DFT results

compound  symmetry  case  functional  remark  result
hexagonal Ba3 Mn1 N3  P6_3/m, #176  point defect Sr_Ba, on 1 of 12 sublattice sites  HSE06  doubtful: the cell isn't fully relaxed  electronic density of states near the Fermi level (within about 0.4 eV) 0.112 states/eV per atom; spin polarisation of the electronic states near the Fermi level 46.98 %; total spin moment ms of the cell 8 Bohr magnetons; maximum local spin moment 1.916 Bohr magnetons
ScAu8Ga2  C2/m  (001) surface, 19.4 Å film  r2SCAN  doubtful: it includes the strain energy of another functional's geometry  specific surface energy 0.78 J m⁻²
cubic B1 Co6 Sn2  Fm-3m, #225  (111) surface, 8.6 Å thin film  HSE06  doubtful  workfunction 4.16 eV
AuCu5  Cmmm  -  EAM (force field)  -  volume per atom 12.6 Å³/atom
monoclinic Ge2 La2 Pd1  C2/m, #12  (010) surface, 6.6 Å thin film  PBEsol  -  electronic density of states near the Fermi level (within about 0.2 eV) 0.708 states/eV per atom
tetragonal Bi2 U1  P4/nmm, #129  (100) surface, 11.0 Å thin film  PBEsol+SOC  not the ground state  magnetic moment per atom 0.53 μB/atom
monoclinic Ba1 Bi1 Cl1 Sr1  Cm, #8  -  PET-MAD-S 1.6 (machine-learned potential)  -  volume per atom 38.8 Å³/atom
trigonal Bi10 Ge3 Se2 Te21  P3, #143  two solute atoms near each other  rVV10  doubtful: the cell, or its vacuum, may be too small for this result  pair association energy (negative favors association) -0.328 eV
trigonal Co8 Hf1 Mg3  P3m1, #156  neutral point defect Mg_Co (site 4 of 4), 36-atom cell, μi = μi(pure element)  AM05  doubtful: it includes the strain energy of another functional's geometry  formation energy 1.26 eV
rhombohedral Ba3 Mo1 O9 W1  R3c, #161  -  r2SCAN  -  mh* (harmonic average over directions) 4.671 m0; mixing energy relative to Ba3W2O9 and Ba3Mo2O9 in the R-3c structure -1.214 meV per atom
rhombohedral Al3 Sc2 Zn1  R-3m, #166  point defect Nb_Sc, on 1 of 8 sublattice sites  HSE06  -  energy of substitution 0.54 eV
trigonal N5 Nb1 Ta2 V2  P3m1, #156  neutral point defect Nb_Ta (site 2 of 2), calculated in a cell of 40 atoms  PBEsol  -  electronic density of states near the Fermi level (within about 0.4 eV) 0.167 states/eV per atom